crystal	space group	case	functional	remark	result
IrSi	Pnma	Cu migration by the vacancy mechanism, on Si's site, paired with a vacancy of Si, axes b < a < c	r2SCAN	not checked against measurements	solute-vacancy binding energy (positive if they attract) 0.27 eV
polar Pca2₁ phase of Hf0.5Zr0.5O2 with 6.25 cat.% Y and 3.12 cat.% W	-	unstressed, a single quasi-random Zr15Hf14Y2WO64 supercell, uniform P reversal in which polar and spacer layers trade places	r2SCAN+rVV10	this method missed its lab check; real films switch at far lower fields	intrinsic coercive field from the path's steepest slope (forward) 10.7 MV/cm; intrinsic coercive field from the path's steepest slope (backward) 10.6 MV/cm
reaction intermediate of RuF5(g) + Si2Cl6(g) → Ru(SiCl3)F4(g) + SiCl3F(g)	-	quartet, whose only reacting bonds are the old Ru-F and the new Si-F	ωB97X-D3(BJ)	-	Ru-F distance (bond that the reaction breaks) 2.22 Å; Ru-F Mayer bond order (bond that the reaction breaks) 0.17; Si-Si distance (bond that the reaction breaks) 5.71 Å; Si-Si Mayer bond order (bond that the reaction breaks) 0.00; Ru-Si distance (bond that the reaction forms) 3.46 Å; Ru-Si Mayer bond order (bond that the reaction forms) 0.00
Al(C2H5)3 adsorbed on Al-terminated θ-CuAl2(001) precovered with 1.1 hfac per nm²	-	1.83 nm² cell, hfac: hexafluoroacetylacetonate	RPBE//rev-vdW-DF2	the same calculation in rev-vdW-DF2 missed its lab check on clean surfaces; the surface itself rearranges	adsorption energy (negative if bound) 0.43 eV
rhombohedral bismuth telluride	R-3m	substitutional vanadium impurity at the Bi site	r2SCAN+rVV10 with HSE06 band edges	such peaks were too low in GaN; this method missed its lab check on levels	emission peak if radiative (electron capture at charge 0) 0.40 eV
amorphous In-Ga-Zn oxide (In:Ga:Zn = 2:3:1)	-	O atom (bonded to 1 In, 1 Ga and 1 Zn; 4.00 Å from the defect) at interstitial H (charge +1; as a hydroxyl; nearest metals Ga at 2.4 Å, Ga at 2.6 Å, In at 2.7 Å, Ga at 2.8 Å and Ga at 3.0 Å)	HSE06 on r2SCAN geometries	such values missed their lab check; a learned potential made the glass	quadrupole coupling C_Q of ¹⁷O 4.52 MHz
Co interstitial in a-Y2O3	-	E_F = E_g/2 above the VBM	DD-PBE0 on r2SCAN geometries	not checked against measurements; a learned potential made the glass	most stable charge state 2 e
ZrO2(001) (monoclinic, clean surface)	-	etch step (*Cl)3(*O)(*OH)ZrCl → the surface without it + ZrCl4(g) (ZrCl4 leaving; once the site has reacted with 4 HCl), A_cell = 1.07 nm²	r2SCAN+rVV10	the surface is metastable, as it has a lower form	highest occupied level of the slab (before the step, relative to vacuum) -7.43 eV; lowest unoccupied level of the slab (before the step, relative to vacuum) -3.91 eV; highest occupied level of the slab (after the step, with any gaseous product gone, relative to vacuum) -6.22 eV; lowest unoccupied level of the slab (after the step, with any gaseous product gone, relative to vacuum) -2.25 eV